{"compound": "reaction HfCl3Br(g) + e⁻ → HfCl3⁺(g) + Br(g) + 2e⁻", "method": "CCSD(T)//ωB97X-D3(BJ)", "remark": "not checked against measurements", "thermochemical threshold E_th(0 K) [eV]": 12.31}
{"compound": "gas-phase dissociative electron attachment e⁻ + MoMeF5 → MoMeF4⁻ + F", "method": "ωB97M-V//ωB97X-D3(BJ)", "remark": "not checked against measurements", "thermochemical threshold E_th(0 K) [eV]": 0.27}
{"compound": "dissociative electron ionisation of an isolated BH2(AsH3) molecule giving neutral BH(AsH3), H⁺ and 2 outgoing electrons", "method": "r2SCAN-D4//ωB97X-D3(BJ)", "remark": "not checked against measurements; a ground state's spin is unsure; a species has a lower, rearranged form; the neutral has a lower form", "thermochemical threshold E_th(0 K) [eV]": 17.71}
{"compound": "reaction HOCl(g) + e⁻ → ClO⁺(g) + H(g) + 2e⁻", "method": "CCSD(T)//ωB97X-D3(BJ)", "remark": "not checked against measurements", "thermochemical threshold E_th(0 K) [eV]": 14.84}
{"compound": "dissociative electron attachment to gas-phase Ni(C2H4)(CO)2 producing Ni(CO)2⁻ and C2H4", "method": "B2GP-PLYP-D3(BJ)//ωB97X-D3(BJ)", "remark": "not checked against measurements; the double hybrid and the other functionals disagree; spin-contaminated", "thermochemical threshold E_th(0 K) [eV]": 2.86}
{"compound": "the gas-phase dissociative ionization e⁻ + TiH2F → TiH2⁺ (rearranged) + F + 2 e⁻", "method": "B2GP-PLYP-D3(BJ)//ωB97X-D3(BJ)", "remark": "not checked against measurements", "thermochemical threshold E_th(0 K) [eV]": 13.14}
{"compound": "electron-induced dipolar dissociation of gaseous SiOBr into O⁻ and SiBr⁺", "method": "B2GP-PLYP-D3(BJ)//ωB97X-D3(BJ)", "remark": "not checked against measurements", "thermochemical threshold E_th(0 K) [eV]": 11.46}
{"compound": "dissociative electron ionisation of an isolated WCl3Br2 molecule giving neutral WCl2Br2, Cl⁺ and 2 outgoing electrons", "method": "r2SCAN-D4//ωB97X-D3(BJ)", "remark": "not checked against measurements", "thermochemical threshold E_th(0 K) [eV]": 15.89}
{"compound": "gas-phase dissociative ionization e⁻ + SiHMe(OEt)2 → SiMe(OEt)2⁺ + H + 2 e⁻", "method": "r2SCAN-D4//ωB97X-D3(BJ)", "remark": "not checked against measurements", "thermochemical threshold E_th(0 K) [eV]": 9.70}
{"compound": "the gas-phase dissociative ionization e⁻ + SiEt2 → SiEt + C2H5⁺ + 2 e⁻", "method": "ωB97M-V//ωB97X-D3(BJ)", "remark": "not checked against measurements", "thermochemical threshold E_th(0 K) [eV]": 11.03}
{"compound": "reaction GeH2FCl(g) + e⁻ → GeH2F⁺(g) + Cl(g) + 2e⁻", "method": "r2SCAN-D4//ωB97X-D3(BJ)", "remark": "not checked against measurements", "thermochemical threshold E_th(0 K) [eV]": 12.53}
{"compound": "gas-phase ion-pair formation e⁻ + Hf(MeCp)2Me → Hf(MeCp)2⁺ + CH3⁻ + e⁻", "method": "PBE0-D3(BJ)//ωB97X-D3(BJ)", "remark": "not checked against measurements", "thermochemical threshold E_th(0 K) [eV]": 8.36}
{"compound": "gas-phase dissociative ionization e⁻ + MgMe2 → MgMe⁺ + CH3 + 2 e⁻", "method": "B2GP-PLYP-D3(BJ)//ωB97X-D3(BJ)", "remark": "not checked against measurements", "thermochemical threshold E_th(0 K) [eV]": 9.23}
{"compound": "the gas-phase dissociative ionization e⁻ + RhH(CO) → RhH + CO⁺ + 2 e⁻", "method": "ωB97M-V//ωB97X-D3(BJ)", "remark": "not checked against measurements", "thermochemical threshold E_th(0 K) [eV]": 16.02}
{"compound": "dissociative electron ionisation of an isolated ZnBr molecule (products: Zn, Br⁺, 2 e⁻)", "method": "ωB97M-V//ωB97X-D3(BJ)", "remark": "not checked against measurements", "thermochemical threshold E_th(0 K) [eV]": 13.26}
{"compound": "Cl⁻ production by DEA to gas-phase NiCl(NH2) with Ni(NH2) as the neutral fragment", "method": "r2SCAN-D4//ωB97X-D3(BJ)", "remark": "not checked against measurements", "thermochemical threshold E_th(0 K) [eV]": 0.86}